## TiRuO3 (R3c)
revPBE results
CBM effective mass: 1.47 m_e

## ZrGeO4 (F222), O-site P (P_O) (5-fold site), ε_biaxial = +1.5%, strain plane (110) in the ordered-cell basis, P doping level 5%
HSE06+D3(BJ)-ATM results
calculated widest band gap in the vicinity of the Fermi level: 1.496 eV
calculated E_LUMO − E_HOMO: 1.441 eV
total spin moment per cell: 1 μ_B
largest on-site spin moment: 0.104 μ_B

## ordered Ge0.375Si0.625 (P1), Ge-site Bi (Bi_Ge) (site 1 of 3), 1 out of 12
PW91 results
remark: doubtful: it includes the strain energy of another functional's geometry
substitution energy: 1.55 eV

## (010) Ag2S surface (Cmcm), film 10.4 angstroms in thickness
PBEsol results
calculated E_g (direct): 1.119 eV
observed: bulk Ag2S (P21/c): band gap 1.0 eV (300 K)

## ordered AgGa0.5Al0.5O2 (P-3m1)
PBE results
C33: 411.7 GPa
C44: 18.23 GPa
ν_H: 0.338

## NbV5Sn2 (P-4m2)
PET-MAD-S 1.6 (machine-learned potential) results
Hill shear modulus: 47.51 GPa
E_Hill: 129.1 GPa
frequency of the highest optical mode at Γ in the computed cell: 268.2 cm-1
energy of mixing ΔE_mix (reference states: V3Sn and Nb3Sn, both in space group Pm-3n): 24.31 meV atom⁻¹
ν_H: 0.359
longitudinal sound speed in the polycrystalline material: 5.264 km/s

## Si4CGe3 (P1), C-site B (B_C), 1 out of 4
LDA results
substitution energy: -0.85 eV

## PdNi (Pmmn)
PET-OMat-S (machine-learned potential) results
heat of formation: 0.03 eV per atom